Simulation summary

At the r²SCAN+SOC level, Pt5Al(110) surface [P4/mmm] (film 3.9 angstroms in thickness) shows a density of states within about 0.2 eV of the Fermi level of 1.019 states/eV per atom.
According to DFT (r2SCAN), Sc2AsS(11-20) surface [R-3m] (film 7.5 angstroms in thickness) has a density of states within about 0.2 eV of the Fermi level of 0.560 states/eV per atom.
At the DFT (r2SCAN) level, ordered ScTe0.5Se0.5(11-20) surface [P-6m2] (film 5.8 angstroms in thickness) shows a density of states within about 0.2 eV of the Fermi level of 0.681 states/eV per atom.
According to DFT (r2SCAN), Zr5FeZn4 [P4/mmm] has a density of states within about 0.2 eV of the Fermi level of 0.407 states/eV per atom, a spin polarisation near the Fermi level of 10.21 % and a largest spin moment on one atom of 1.805 μB.
According to DFT (PBEsol), ZrTi2Ni9(0001) surface [R-3m] (film 6.2 angstroms in thickness) has a density of states within about 0.2 eV of the Fermi level of 0.961 states/eV per atom.
According to hybrid DFT (HSE06), CaPtAl4(110) surface [Cmcm] (film 8.1 angstroms in thickness) has a density of states within about 0.2 eV of the Fermi level of 0.360 states/eV per atom.
According to hybrid DFT (HSE06), the (100) surface of SrAgZn2In [Imm2] (4.3 Å film) has a density of states within about 0.2 eV of the Fermi level of 0.559 states/eV per atom.
At the DFT (r2SCAN) level, Ca2Au6Sb(10-10) surface [P-3m1] (film 11.0 angstroms in thickness) shows a density of states within about 0.2 eV of the Fermi level of 0.331 states/eV per atom.
At the HSE12s level, YNiZn3(010) surface [P2_1/m] (film 6.0 angstroms in thickness) shows a density of states within about 0.2 eV of the Fermi level of 0.408 states/eV per atom.
According to hybrid DFT (HSE06), Ti3Ta2C4 [C2/m] has a density of states within about 0.2 eV of the Fermi level of 0.245 states/eV per atom.
According to DFT (r2SCAN), ScZr2Ni2(101) surface [P4/mbm] (film 10.4 angstroms in thickness) has a density of states within about 0.2 eV of the Fermi level of 0.982 states/eV per atom.
At the LDA (VWN) level, an isolated sheet of 2H-VSe2 (2 monolayers) shows a density of states within about 0.2 eV of the Fermi level of 0.427 states/eV per atom, a spin polarisation near the Fermi level of -29.28 % and a largest spin moment on one atom of 0.853 μB.
At the HISS level, Ti2Ru [Cmcm] shows a density of states within about 0.2 eV of the Fermi level of 0.535 states/eV per atom.
According to DFT (PBEsol), the (001) surface of ScPdGa [Pnma] (11.2 Å film) has a density of states within about 0.2 eV of the Fermi level of 0.792 states/eV per atom.
According to DFT (r2SCAN), the (110) surface of ScRhCuAl [F-43m] (13.1 Å film) has a density of states within about 0.2 eV of the Fermi level of 0.561 states/eV per atom.
At the DFT (PBEsol) level, the (110) surface of CaY4Rh5 [P4/mmm] (4.8 Å film) shows a density of states within about 0.2 eV of the Fermi level of 0.608 states/eV per atom.
According to DFT (r2SCAN), Nb4AlC2P(11-20) surface [P-6m2] (film 7.9 angstroms in thickness) has a density of states within about 0.2 eV of the Fermi level of 0.635 states/eV per atom.
At the DFT (r2SCAN) level, La3NiIn3Ge2(10-10) surface [P-62m] (film 12.9 angstroms in thickness) shows a density of states within about 0.2 eV of the Fermi level of 0.505 states/eV per atom.
According to DFT (PBEsol), Hf3Pt2PdZnIn2(010) surface [Amm2] (film 6.4 angstroms in thickness) has a density of states within about 0.2 eV of the Fermi level of 1.064 states/eV per atom.
At the DFT (r2SCAN) level, the (11-20) surface of NiAgCu2 [R3m] (7.9 Å film) shows a density of states within about 0.2 eV of the Fermi level of 0.483 states/eV per atom, a spin polarisation near the Fermi level of -25.63 % and a largest spin moment on one atom of 0.749 μB.
At the AM05 level, LaZrSi(100) surface [P4/nmm] (film 6.4 angstroms in thickness) shows a density of states within about 0.2 eV of the Fermi level of 1.415 states/eV per atom.
At the hybrid DFT (HSE06) level, Cr4ZnC2P [P-6m2] shows a density of states within about 0.2 eV of the Fermi level of 0.418 states/eV per atom.
According to vdW-DF2, AuSn2(001) surface [C2/c] (film 4.3 angstroms in thickness) has a density of states within about 0.2 eV of the Fermi level of 0.467 states/eV per atom.
At the DFT (r2SCAN) level, Y5AuSe4(100) surface [I4/m] (film 9.0 angstroms in thickness) shows a density of states within about 0.2 eV of the Fermi level of 0.575 states/eV per atom.